DFT results

H$_2$* dissociation to 2 H* on Ru(10-15) + 2.4 PhEt/nm², 1.69 nm² cell, PhEt: ethylbenzene
functional: r2SCAN+rVV10//rev-vdW-DF2
remark: the same calculation in rev-vdW-DF2 missed its lab check on clean surfaces' barriers; getting through the layer probably has a higher barrier; no saddle, as the path falls straight to the products
proposed-path peak energy vs. separately adsorbed products: 1.43 eV
barrier along the proposed path, relative to the gas-phase reactant: -0.06 eV

surface reaction Si$_2$H$_6$* → SiH$_3$SiH$_2$* + H* on silicon-terminated NbSi$_2$(10-12) precovered with 7.8 CH$_3$O/nm², slab area 1.53 × 10⁻¹⁴ cm² per cell
functional: rev-vdW-DF2
remark: this method missed its lab check on clean surfaces' barriers; the surface itself rearranges; an adsorbed state may be short-lived; the barrier may be far too high, as the top wasn't joined to the reactant; no saddle, as the path falls straight to the products
proposed-path peak energy vs. separately adsorbed products: 0.42 eV

elementary step AlH(CH$_3$)$_2$* → AlH(CH$_3$)* + CH$_3$* on Al$_3$Sc(111) (Al/Sc termination) precovered with 8.6 Br per nm², slab area 1.16 × 10⁻¹⁴ cm² per cell
functional: RPBE//rev-vdW-DF2
remark: an adsorbed state may be short-lived; no saddle, and the path may rise further
proposed-path peak energy vs. separately adsorbed products: 0.44 eV